Calculated properties

Task: estimate the RPBE//rev-vdW-DF2 result for H adatom on Ir(211) already carrying 14.6 F atoms/nm² (simulation cell of 1.09 nm² in the surface plane) (remark: the same calculation in rev-vdW-DF2 missed its lab check on clean surfaces; the layer has a lower arrangement that the search missed).
Answer: E_form (ref. H2(g)) -0.01 eV and E_ads − E_ads(clean surface), positive if weaker 0.63 eV

Task: estimate the r²SCAN-D4/SMD//B3LYP-D4 with 12 explicit outer waters result for the aqueous equilibrium C7H5O3⁻ ⇌ C7H4O3²⁻ + H⁺ (ligand, in any protonation state: salicylate) (remark: the method's mean absolute error on like measurements is 2.0 log units).
Answer: acid dissociation exponent at 25 °C 10.3

Q: What does PBEsol give for the band of the Ge-P stretch of PH2 bonded to Ge (mixed with the motion of the slab's own bonds; one mode per cell) at the reacting site after the step PH3(g) → PH2* + H* (at two bonded surface atoms (bare Ge and bare Ge)) on otherwise hydrogen-covered germanium (110) face (lateral cell size 1.4 nm²) (remark: the product may have lower forms)?
A: The mean internuclear distance r of the bonds taking part in the stretch is 2.339 Å.

Task: estimate the B2GP-PLYP-D3(BJ)//ωB97X-D3(BJ) result for the gas-phase ion-pair formation e⁻ + SiH3(OMe) → SiH3⁻ + OCH3⁺ (rearranged) + e⁻ (remark: not checked against measurements).
Answer: thermodynamic energy threshold E_thr at 0 K 10.62 eV

Q: What does r²SCAN on r²SCAN+rVV10 geometries give for substitutional Ge on the Al site at the 180° domain wall lying in the (21-30) plane of wurtzite AlN (an IDB* broken by a kink at every 2.5 cells, which steps forward by shifting these kinks along, carrying one defect of charge +1 on every 82 Å² of wall) (remark: not checked against measurements; uncorrected for its images' field, which can attract the wall)?
A: The energy barrier for the domain wall to step through the defect in the easier direction is 1.246 eV, the barrier to the wall stepping through the defect in the less favourable direction is 1.248 eV, the E_a for domain-wall motion past the defect (overall, easy direction) is 1.330 eV and the overall activation energy for the domain wall to cross the defect, harder direction is 1.335 eV.

Q: What does harmonic transition-state theory on r²SCAN+rVV10//rev-vdW-DF2 give for CHC(O)CHCC(C)CC(a) → CCC(C)CCHC(C)O(a) + H(a) on the Ru(10-11) facet (remark: the same calculation in rev-vdW-DF2 missed its lab check on barriers)?
A: The base-10 logarithm of the forward reaction rate constant in s⁻¹ at 200 °C is 7.9, the base-10 logarithm of the forward reaction rate constant in s⁻¹ at 300 °C is 9.1, the base-10 logarithm of the forward reaction rate constant in s⁻¹ at 400 °C is 9.9 and the base-10 logarithm of the per-site reverse rate constant in s⁻¹ at 300 °C and unit coverages is 5.5.

Task: estimate the rev-vdW-DF2 result for the reaction Ti(cyclo[CCHCHCHCH])(N(CH3)2)3* → Ti(N(CH3)2)3* + cyclo[CCHCHCHCH]* on Si-terminated C54-TiSi2(111) (remark: this method puts whole depositions too far uphill; the surface itself rearranges).
Answer: reaction energy with each species adsorbed separately -0.19 eV

Task: estimate the PBEsol result for the polar Pca2₁ phase of ZrO2 with 12.5 cat.% Yb and compensating vacancies on 3.12% of O sites (stress-free, single Zr28Yb4O62 special quasirandom structure, collective polarization reversal through the nonpolar tetragonal intermediate) (remark: not checked against measurements).
Answer: ferroelectric switching barrier 10.0 meV per formula unit, ΔE(reversed − initial), same dopant site occupancy 1.0 meV per formula unit and ferroelectric polarization P_s along c, half of the total reversal 2P_s 37.1 μC/cm2

Task: estimate the r²SCAN+rVV10 result for (cyclopentadienyl)tris(dimethylamido)hafnium adsorbed on a full inhibitor layer of butanoic acid (bound by nPrCOOH → C4H7O* + O* + ½ H2; 4.0 per nm²) on bare W(110) (1.48 nm² cell) (remark: not checked against measurements).
Answer: energy change on adsorption of the intact molecule (negative if bound) -1.04 eV

Task: estimate the r²SCAN+rVV10 result for SiMe3F adsorbed on β-Si3N4(0001) with 6.0 NH2 and 6.0 NH per nm² (coverage 0.67 per nm², intact) (remark: not checked against measurements).
Answer: adsorbate binding energy E_b (more negative = stronger binding) -0.43 eV

Q: What does RPBE//r²SCAN+rVV10 give for the reaction OH(surface) + HCl(g) → Cl(surface) + H2O(g) on hydroxylated β-Ga2O3(010), with 5.8 terminal OH and 5.8 bridging OH per nm², after replacing 0.7 OH per nm² by Cl (1.37 nm² cell) (remark: not checked against measurements)?
A: The coverage-averaged reaction energy, 0 → this coverage is -0.55 eV.

Task: estimate the HSE06 on r²SCAN geometries result for a Zn atom (bonded to 4 O; 3.32 Å from the defect) at interstitial H (charge +1; as a hydroxyl; nearest metals Zn at 2.5 Å, Zn at 2.7 Å, Zn at 2.8 Å, Ga at 2.8 Å and Ga at 3.1 Å) in amorphous Ga-Zn-O with Ga:Zn = 1:2 (remark: such values missed their lab check; a learned potential made the glass; includes a lasting rearrangement of the glass).
Answer: C_Q (e²qQ/h) of ⁶⁷Zn 20.2 MHz

Q: What does LAK + defect scattering theory give for the point defect S_{i} in CoSi (cobalt monosilicide) (P2_13) (remark: not checked against measurements; only the initial slope, as a whole at.% may add far less; may not be converged with the cell's size; a host atom left its site as it relaxed)?
A: The Δρ_0/c in the dilute limit is 2690 μΩ cm per at.%.

Task: estimate the HSE06 on r²SCAN geometries result for an In atom (neighbours O at 2.07, 2.12, 2.14, 2.19 and 2.24 Å; nearest metal Zn at 3.04 Å; 3.31 Å from the defect) at interstitial H (charge 0; as H on metal; nearest metals Zn at 1.7 Å, Zn at 1.8 Å, Zn at 2.5 Å, Zn at 3.1 Å and In at 3.3 Å) in amorphous In-Zn-O with In:Zn = 1:2 (remark: a learned potential made the glass; the structure isn't a minimum in HSE06; this form is never the stable one in HSE06).
Answer: s-orbital spin population in the atom's PAW sphere -0.003 electrons, p-electron spin moment of the atom within its PAW sphere -0.002 electrons and d-projected spin population within the atomic PAW sphere 0.000 electrons

Q: What does ωB97M-V without VV10//ωB97X-D3(BJ) give for gaseous CoCl2(NH2) (name: amidodichlorocobalt)?
A: The total dipole moment is 3.91 D.

Q: What does B2GP-PLYP-D3(BJ)//ωB97X-D3(BJ) give for the gas-phase dissociation PO(OMe)2 → PO(OMe) + OCH3 (remark: not checked against measurements)?
A: The bond strength (BDE, 0 K) is 1.87 eV.

Task: estimate the LAK + Boltzmann transport with a constant mean free path result for Na3Cu4S4 (Pbam) (r²SCAN meta-GGA geometry, axes labelled b, a, c from longest to shortest) (remark: the same calculation in r2SCAN missed its lab check; the mean Hall coefficient's sign depends on the scattering that is assumed; so anisotropic that a polycrystal's value can lie far from the mean; numerically unsure, as it hardly conducts in one direction).
Answer: ordinary Hall coefficient for B ∥ a and ω_cτ ≪ 1 at 295 K (R_H < 0 for electrons) 47.1 ×10⁻¹⁰ m³/C, normal Hall coefficient at 295 K (low field along b, negative for n-type conduction) 33.6 ×10⁻¹⁰ m³/C, low-field ordinary Hall coefficient R_H at 295 K for B ∥ c -95.1 ×10⁻¹⁰ m³/C and orientationally averaged weak-field ordinary Hall coefficient at 295 K -4.79 ×10⁻¹⁰ m³/C

Task: estimate the LAK on r²SCAN geometries result for a Ga atom (neighbours O at 1.78, 1.83, 1.88 and 1.90 Å; nearest metal Ga at 2.97 Å; 4.34 Å from the defect) at an O vacancy (charge +1; the missing O was bonded to 3 Ga; nearest metals Ga at 1.8 Å, Ga at 1.8 Å, Ga at 2.6 Å, Ga at 3.5 Å and Ga at 3.5 Å) in amorphous Ga-Zn-O with Ga:Zn = 2:1 (remark: a learned potential made the glass; this form is never the stable one in HSE06).
Answer: s-orbital spin population in the atom's PAW sphere 0.003 electrons, p-electron spin moment of the atom within its PAW sphere 0.003 electrons and d-projected spin population within the atomic PAW sphere 0.001 electrons

Task: estimate the optB88-vdW//r²SCAN+rVV10 result for the reaction [C6H5N]H* + CoCp2 → [C6H5N]Co(C5H5)* + CpH (CoCp2 = bis(cyclopentadienyl)cobalt) at a full inhibitor layer of aniline (bound by aniline → C6H6N* + ½ H2; 2.0 per nm²) on bare Co(0001) (1.47 nm² cell) (remark: not checked against measurements; a spectator ligand has slipped on or left its metal).
Answer: transition-state energy relative to the separated reactants 0.58 eV and ΔE_r for forming the adsorbed products from the non-interacting reactants 0.39 eV

Task: estimate the r2SCAN result for Li diffusion by exchange with a vacancy in CuAl2 (copper dialuminide) (I4/mcm) (replacing aluminum, with an aluminum-site vacancy as its partner).
Answer: Bader charge of Li in the lowest-energy configuration 0.87 e, magnetic moment of Li in the lowest-energy state 0.0 μB, relaxation volume in the lowest-energy state -4.3 Å³, minimum Li-Cu distance in the ground state 2.79 Å and minimum Li-Al distance in the ground state 2.89 Å

Q: What does r²SCAN + Boltzmann transport with a constant relaxation time give for LaPdSb (P63/mmc) (r2SCAN structure) (remark: this method missed its lab check on Hall coefficients for a constant mean free path; without dispersion, so weakly bound layers or chains may lie too far apart; its Fermi surface is small, so slight doping could change this greatly; so anisotropic that a polycrystal's value can lie far from the mean)?
A: The ordinary Hall coefficient for B ∥ a and ω_cτ ≪ 1 at 295 K (R_H < 0 for electrons) is 227 ×10⁻¹⁰ m³/C, the low-field ordinary Hall coefficient R_H at 295 K for B ∥ c is 253 ×10⁻¹⁰ m³/C and the orientationally averaged weak-field ordinary Hall coefficient at 295 K is 236 ×10⁻¹⁰ m³/C.

Q: What does HSE06 on r²SCAN geometries give for a Ga atom (bonded to 4 O; 2.43 Å from the defect) at interstitial H (charge -1; as a hydroxyl; nearest metals Zn at 2.3 Å, Ga at 2.4 Å, Ga at 2.4 Å, In at 2.8 Å and In at 2.9 Å) in amorphous multicomponent oxide with In, Ga and Zn cations in a mole ratio of 2:2:1 (remark: such values missed their lab check; a learned potential made the glass; it may ionize in a larger cell; metals trap two of the electrons, and in HSE06 such forms are almost never as stable as charge +1)?
A: The ⁷¹Ga quadrupole coupling constant (C_Q) is 17.1 MHz.

Task: estimate the ωB97M-V/C-PCM//B3LYP-D4 result for water-induced Si–Si bond scission in the Si(OH)3-SiH3 cluster model of silicon in aqueous solution (no further explicit waters, etchant at 1 mol/L, direct path with no adduct) (remark: this method missed its lab check).
Answer: Gibbs energy of activation at 25 °C taken as the largest increase from the reactants or any preceding minimum 150.4 kJ/mol and log10 k (Eyring, per bond, k in s⁻¹, 25 °C, pure water) -13.6

Q: What does r²SCAN+rVV10 give for CH3F adsorbed on hydroxylated monoclinic ZrO2(-111), with 4.5 bridging OH per nm² (coverage 0.75 per nm², intact)?
A: The substrate deformation energy E_def,sub is 0.06 eV, the energy cost of distorting the adsorbate from its free geometry to its adsorbed geometry is 0.02 eV, the ΔE_int of the deformed adsorbate and slab is -0.72 eV, the non-local van der Waals contribution to the adsorption energy is -0.18 eV, the zero-point vibrational energy difference upon adsorption is 0.04 eV and the highest harmonic wavenumber of the adsorbate is 3164 1/cm.